{"formula": "Ag2ZnSiTe4", "sg": "I-4", "xc": "AMSET without the carriers' screening of phonons (r2SCAN's bands fitted to HSE06's, with spin-orbit coupling)", "share of polar phonons in the pure crystal's scattering of electrons at 300 K [%]": 92, "ratio of the best axis's peak power factor with electrons at 300 K by AMSET to the worst axis's at that doping": 1.6, "peak power factor with electrons at 300 K by AMSET along the best axis [μW/(cm K²)]": 9.5, "conductivity with 10¹⁹ electrons per cm³ at 300 K by AMSET [S/cm]": 404, "mobility with 10¹⁹ electrons per cm³ at 300 K by AMSET [cm²/(V s)]": 252}